HSE06 run on HfZrO4 [Pc], Mg on Hf's site next to a vacancy of O, polar orthorhombic phase, Hf and Zr in alternate (001) planes, charge -1, spin 1/2, on the O site with 2 Hf and 1 Zr at a mean 2.11 Å, about C1 symmetry, nucleus: Zr with 7 O at 2.04 to 2.28 Å, 3.54 Å from the atom with the most spin finished: quadrupole coupling eQVzz/h of ⁹¹Zr = 22.7 MHz, field-gradient asymmetry η = 0.23, net spin on the atom (in its Voronoi cell) = 0.008 electrons, net s spin on the atom (in its PAW sphere) = 0.002 electrons, net d spin on the atom (in its PAW sphere) = 0.005 electrons